Computed values

At the r2SCAN meta-GGA level, CuZn2AlSe4 (I-42m) shows a magnetization M of 0.00 μB/atom.
At the r2SCAN meta-GGA level, ordered Hf0.8Ti0.2C (I4/m) shows a magnetization M of 0.00 μB/atom.
According to r2SCAN meta-GGA, potassium dihydrogen arsenate (Fdd2) has a magnetization M of 0.00 μB/atom.
At the r²SCAN+U level, Fe5Cr(PO4)6 (R3) shows a magnetization M of 0.06 μB/atom.
At the r2SCAN meta-GGA level, Ag2MgSiSe3S (Cm) shows a magnetization M of 0.00 μB/atom.
According to DFT (PBEsol), KCo2Se2 (I4/mmm) has a magnetization M of 0.37 μB/atom.
At the r2SCAN meta-GGA level, Cu2Ga2Te3S (C2) shows a magnetization M of 0.00 μB/atom.
According to r2SCAN meta-GGA, Ti4TaRe (C2/m) (remark: the magnetic order is undecided) has a magnetization M of 0.00 μB/atom.
According to r2SCAN meta-GGA, SrMg2As2 (P-3m1) has a magnetization M of 0.00 μB/atom.
According to HSE06 hybrid DFT, perovskite scandium chromite has a magnetization M of 0.00 μB/atom.
At the r2SCAN meta-GGA level, CaRuO4 (Pbcn) shows a magnetization M of 0.00 μB/atom.
At the r2SCAN meta-GGA level, gallium(III) selenide (R-3c) shows a magnetization M of 0.00 μB/atom.
According to r2SCAN meta-GGA, NaTl2ScF6 (Fm-3m) has a magnetization M of 0.00 μB/atom.
At the r2SCAN meta-GGA level, Cu3AsO4 (I-42m) shows a magnetization M of 0.00 μB/atom.
At the r2SCAN meta-GGA level, Sc5Bi3 (Pnma) (remark: the magnetic order is undecided) shows a magnetization M of 0.18 μB/atom.
According to r2SCAN meta-GGA, HfTaBeSi (P2_1/m) has a magnetization M of 0.00 μB/atom.
At the PBE0 level, AgAlSiO4 (R3c) shows a magnetization M of 0.00 μB/atom.
According to HSE06+D3, InGaTeS2 (Cmc2_1) has a magnetization M of 0.00 μB/atom.
According to r2SCAN meta-GGA, Mg2TeO5 (Cmcm) has a magnetization M of 0.00 μB/atom.
At the HSE06 hybrid DFT level, Cr2O(PO4) (C2/c) shows a magnetization M of 0.00 μB/atom.
According to r2SCAN meta-GGA, In24Sn5 (I4/m) has a magnetization M of 0.00 μB/atom.
According to r2SCAN meta-GGA, GaAlAsP (R3m) has a magnetization M of 0.00 μB/atom.
At the r2SCAN meta-GGA level, spinel magnesium cobaltite shows a magnetization M of 0.00 μB/atom.
According to r²SCAN+U+rVV10, Cu3SiO4 (P4/n) has a magnetization M of 0.00 μB/atom.